Calculated properties

According to PET-MAD-S 1.6 (machine-learned potential), a 2D slab of HfZrS4 (biaxial in-plane strain ε = +2%) has an energy relative to the unstrained structure of 8.471 meV/atom and an average in-plane stress (tensile positive) of 1.682 N/m. According to GGA-PBE, ZnO (space group F-43m) (-1.5% biaxial strain in the (111) plane, other dimensions held) has an energy relative to the unstrained structure of 5.369 meV/atom and an average in-plane stress (tensile positive) of -4.808 GPa. At the GFN1-xTB (tight binding) level, In3GaPAs3 (space group R3m, No. 160) (uniaxial strain ε = -3% along [11-20]) shows an energy relative to the unstrained structure of 4.031 meV/atom and a uniaxial stress (+ tensile, − compressive) of -1.694 GPa. At the PET-OMat-S (machine-learned potential) level, WSiC2 (space group P3m1, No. 156) (under +4.5% shear between [1-100] and [0001]) shows an energy relative to the unstrained structure of 2.907 meV/atom and a σ_shear of 1.839 GPa. According to GGA-PBEsol, cubic MgPb2TeO6 (+1.5% equibiaxial strain in (001), other strain components zero) has an energy relative to the unstrained structure of 5.273 meV/atom and an average in-plane stress (tensile positive) of 4.228 GPa. At the PET-OMat-S (machine-learned potential) level, TiVSi4 (space group F222, No. 22) (-3.6% equibiaxial strain in (100), other strain components zero) shows an energy relative to the unstrained structure of 50.73 meV/atom and an average in-plane stress (tensile positive) of -18.28 GPa. According to rigid-ion Morse (force field), tetragonal SrTiO3 (space group I4/mcm) (-2% biaxial strain in the (001) plane) (remark: doubtful) has an energy relative to the unstrained structure of 8.261 meV/atom and an average in-plane stress (tensile positive) of -5.673 GPa. According to PET-OMat-S+D3(BJ) (machine-learned potential), HfZr3Se8 (space group P-3m1) (+0.8% biaxial strain in the (0001) plane) has an energy relative to the unstrained structure of 1.326 meV/atom and an average in-plane stress (tensile positive) of 1.051 GPa. At the WC level, ZrTaW2Si8 (space group C222) (-3% uniaxial strain along [100]) (remark: doubtful: it includes the strain energy of another functional's geometry) shows an energy relative to the unstrained structure of 9.348 meV/atom. At the rev-vdW-DF2 level, WMo3S8 (space group Imm2) (-3% uniaxial strain along [001]) shows an energy relative to the unstrained structure of 11.55 meV/atom and a uniaxial stress (+ tensile, − compressive) of -6.890 GPa. At the PET-MAD-S 1.6+D3(BJ) (machine-learned potential) level, B4N3P (space group R-3m) (+4.5% shear strain between [1-100] and [11-20]) shows an energy relative to the unstrained structure of 14.21 meV/atom and a σ_shear of 8.825 GPa. According to GFN1-xTB (tight binding), Ga5AlN6 (space group P3m1, No. 156) (-1.2% equibiaxial strain in (10-10)) has an energy relative to the unstrained structure of 2.325 meV/atom and an average in-plane stress (tensile positive) of -2.451 GPa. At the PET-OMat-S (machine-learned potential) level, Mo3Ru6Ni (space group P3m1, No. 156) (uniaxial strain ε = +1.5% along [1-100]) shows an energy relative to the unstrained structure of 2.133 meV/atom and a uniaxial stress (+ tensile, − compressive) of 3.865 GPa. According to GGA-PBEsol, ZrO2 (space group P4_2/nmc, No. 137) (uniaxial strain ∥ [110]: +1.5%, transverse dimensions constant) has an energy relative to the unstrained structure of 3.452 meV/atom and a uniaxial stress (+ tensile, − compressive) of 6.750 GPa. According to PET-MAD-S 1.6 (machine-learned potential), HfZr (space group P-6m2, No. 187) (+1% equibiaxial strain in (0001)) has an energy relative to the unstrained structure of 2.892 meV/atom and an average in-plane stress (tensile positive) of 1.963 GPa. At the r²SCAN level, orthorhombic PbCl2 (+4.5% equibiaxial strain in (001)) shows an energy relative to the unstrained structure of 14.69 meV/atom and an average in-plane stress (tensile positive) of 1.901 GPa. According to MACE-MPA-0 (machine-learned potential), Ga (space group Cmce) (+2.4% uniaxial strain along [010], other dimensions held) has an energy relative to the unstrained structure of 2.797 meV/atom and a uniaxial stress (+ tensile, − compressive) of 1.804 GPa. According to PET-OMat-S (machine-learned potential), MgZnO2 (space group P3m1, No. 156) (+1.5% equibiaxial strain in (0001)) has an energy relative to the unstrained structure of 3.190 meV/atom and an average in-plane stress (tensile positive) of 2.716 GPa. At the GGA-PBE level, LiBiO3 (space group R-3c) (-1% biaxial strain in the (0001) plane) shows an energy relative to the unstrained structure of 1.732 meV/atom and an average in-plane stress (tensile positive) of -2.064 GPa. According to GGA-PBEsol, GeSi3O8 (space group P-4, No. 81) (+2.4% equibiaxial strain in (001), other strain components zero) has an energy relative to the unstrained structure of 1.772 meV/atom and an average in-plane stress (tensile positive) of 1.118 GPa. According to GFN1-xTB (tight binding), Al5As4Sb (space group R3m, No. 160) (uniaxial strain ε = +1.6% along [0001]) has an energy relative to the unstrained structure of 1.708 meV/atom and a uniaxial stress (+ tensile, − compressive) of 1.512 GPa. At the rigid-ion Morse (force field) level, Ba2ZrTiO6 (space group P4/mmm, No. 123) (under +1.5% shear between [001] and [100]) shows an energy relative to the unstrained structure of 0.978 meV/atom and a σ_shear of 1.518 GPa. At the r²SCAN level, CsLuC2O6 (space group C2/c, No. 15) (uniaxial strain ε = +1% along [100]) shows an energy relative to the unstrained structure of 0.095 meV/atom and a uniaxial stress (+ tensile, − compressive) of 0.353 GPa. According to GGA-PBEsol, Hf3ZrO8 (space group P1) (+1.5% shear strain between [010] and [001]) has an energy relative to the unstrained structure of 0.805 meV/atom and a σ_shear of 1.508 GPa.